{"compound": "(010)-oriented Ca2PdAu surface", "space_group": "P21/m", "system": "4.5 Å thin film", "method": "WC", "E_vac − E_F [eV]": 2.66}
{"compound": "TiRhSi", "space_group": "Pnma", "method": "r²SCAN+SOC", "formation energy from the elements [eV per atom]": -1.03}
{"compound": "LiHfPtAl", "space_group": "F-43m", "system": "Cd replacing Al (Cd_{Al}), 1 in every 8 substituted", "method": "DD-RSH-CAM", "remark": "doubtful", "total magnetic moment per cell [μ_B]": 1}
{"compound": "AuSn2Sb", "space_group": "R-3m", "system": "(10-10) surface, 7.3 Å film", "method": "HSE06 hybrid DFT", "remark": "doubtful", "N(E) within ~0.2 eV of E_F [states/eV per atom]": 0.260}
{"compound": "Mg2CdZn3S6", "space_group": "Cm", "system": "Br replacing S (Br_{S}) (next to 2 Cd and 2 Zn), 1 in every 12 substituted", "method": "r2SCAN meta-GGA", "ΔE_sub [eV]": 1.87}
{"compound": "rock-salt GaTe", "space_group": "Fm-3m", "system": "Pt substituting for Ga, 1 in 27", "method": "optB88-vdW", "remark": "doubtful: it includes the strain energy of another functional's geometry", "ΔE_sub [eV]": -0.47}
{"compound": "TaNbN2", "space_group": "P321", "system": "neutral Ta antisite on the Nb site (Ta_{Nb}) (6-fold site), 36-atom supercell", "method": "r2SCAN meta-GGA", "N(E) within ~0.4 eV of E_F [states/eV per atom]": 0.113}
{"compound": "(001)-oriented neptunium dodecaboride surface", "space_group": "Fm-3m", "system": "7.4 Å thin film", "method": "CHGNet 0.3.0 (machine-learned potential)", "surface energy σ [J/m²]": 2.17}
{"compound": "Cs2ScCoBr6", "space_group": "P-3m1", "system": "neutral Cs self-interstitial (Cs_{i}), 30-atom supercell", "method": "AM05", "total magnetic moment per cell [μ_B]": 5, "largest atomic spin magnetic moment [μ_B]": 1.870}
{"compound": "MgZnCdS2Se", "space_group": "Cc", "method": "SCAN", "onset of the high-absorption region (α ≥ 10/μm) [eV]": 3.833, "power reflection coefficient at 589 nm [%]": 17.89, "refractive index at 589 nm": 2.466, "589 nm extinction coefficient": 0.000, "refractive index at 193 nm": 2.392, "193 nm extinction coefficient": 1.508}
{"compound": "WRuNi2", "space_group": "I-4m2", "system": "Au substituting for Ru, 1 in 8", "method": "GGA-PBEsol", "N(E) within ~0.4 eV of E_F [states/eV per atom]": 0.924}
{"compound": "(10-11)-oriented Au2Ag3 surface", "space_group": "R-3m", "system": "9.9 Å thin film", "method": "PET-MAD-S 1.6 (machine-learned potential)", "surface energy σ [J/m²]": 1.07}
{"compound": "WPd5Cu4", "space_group": "P4/mmm", "system": "(110) surface, 5.9 Å film", "method": "optB88-vdW", "E_vac − E_F [eV]": 5.09}
{"compound": "InGeS3", "space_group": "P-31m", "system": "sheet, 1 layer", "method": "HISS", "theoretical E_g^dir [eV]": 3.566}
{"compound": "Cs2K2ZnSb2", "space_group": "R-3m", "method": "DFT-LDA", "volume per atom [Å3/atom]": 42.5}
{"compound": "palladium ditelluride", "space_group": "Pnma", "system": "neutral Pd monovacancy (V_{Pd}), 24-atom supercell, Te-rich conditions", "method": "GGA-PBEsol", "E_f [eV]": 0.48}
{"compound": "HfZrTiSiO8", "space_group": "I-4", "method": "GGA-PBEsol", "ε(0)": 21.2}
{"compound": "HfPdZn2", "space_group": "F-43m", "system": "(110) surface, 6.7 Å film", "method": "r2SCAN meta-GGA", "average nearest-neighbor distance [Å]": 2.629, "slab thickness d between the centres of the outermost atoms [Å]": 5.251, "shortest interatomic contact [Å]": 2.588}
{"compound": "Sn3Ge2Si3", "space_group": "P3m1", "system": "neutral Si-on-Ge antisite (next to 4 Si), 32-atom cell", "method": "GGA-PBEsol", "N(E) within ~0.4 eV of E_F [states/eV per atom]": 0.183}
{"compound": "KMgSbBr2Cl4", "space_group": "C2", "method": "r2SCAN meta-GGA", "theoretical band gap E_g [eV]": 3.53}
{"compound": "Cu3Au-type MnNi3", "system": "Sn replacing Mn (Sn_{Mn}), Sn doping level: 25%", "method": "r2SCAN meta-GGA", "N(E) within ~0.4 eV of E_F [states/eV per atom]": 0.598, "DOS spin polarization near E_F [%]": -33.60, "total magnetic moment per cell [μ_B]": 17.49, "largest atomic spin magnetic moment [μ_B]": 3.630}
{"compound": "Zr2S", "space_group": "P-3m1", "method": "r²SCAN-L", "N(E) within ~0.2 eV of E_F [states/eV per atom]": 0.386, "mean Fermi velocity ⟨v_F⟩ [10⁵ m/s]": 3.691}
{"compound": "Cs3RbBr4", "space_group": "Cmmm", "system": "Se replacing Br (Se_{Br}) (next to 5 Cs and 1 Rb), 1 in every 16 substituted", "method": "vdW-DF2", "total magnetic moment per cell [μ_B]": 1.005}
{"compound": "Mg3CdO4", "space_group": "Pmn21", "system": "Cu replacing Cd (Cu_{Cd}), 1 in every 4 substituted", "method": "GGA-PBEsol", "total magnetic moment per cell [μ_B]": 1, "largest atomic spin magnetic moment [μ_B]": 0.601}
{"compound": "Si2CGe", "space_group": "Pmc21", "system": "Pb substituting for Si (site 1 of 4), 1 in 16", "method": "GGA-PBEsol", "remark": "doubtful: the cell, or its vacuum, may be too small for this result", "N(E) within ~0.4 eV of E_F [states/eV per atom]": 0.199}
{"compound": "La4Cu2O", "space_group": "I4/mmm", "system": "(100) surface, 4.9 Å film", "method": "r²SCAN+rVV10", "surface energy σ [J/m²]": 0.98}
{"compound": "Pt5SSe9", "space_group": "P3m1", "system": "neutral Se monovacancy (V_{Se}) (site 2 of 9), 60-atom simulation cell, with respect to the elemental phases", "method": "HSE06+D3(BJ)", "remark": "doubtful: it includes the strain energy of another functional's geometry", "E_f [eV]": 2.56}
{"compound": "(010)-oriented ZrMoGe surface", "space_group": "Pnma", "system": "3.5 Å thin film", "method": "PET-MAD-S 1.6 (machine-learned potential)", "surface energy σ [J/m²]": 2.20}
{"compound": "(001)-oriented scheelite lutetium(III) phosphate surface", "system": "11.0 Å thin film", "method": "SevenNet-0+D3(BJ) (machine-learned potential)", "surface energy σ [J/m²]": 1.02}
{"compound": "Cu8P", "space_group": "I4/mmm", "system": "(100) surface, 11.3 Å film", "method": "r²SCAN+D3(BJ)", "N(E) within ~0.2 eV of E_F [states/eV per atom]": 0.316}
{"compound": "LaAlTaNbO8", "space_group": "P2", "method": "GGA-PBEsol", "remark": "doubtful: two programs disagree under PBEsol", "average electron effective mass [mₑ]": 5.46}
{"compound": "(100)-oriented Ba2O surface", "space_group": "P4/nmm", "system": "10.1 Å thin film", "method": "r²SCAN+SOC", "theoretical band gap E_g [eV]": 0.00}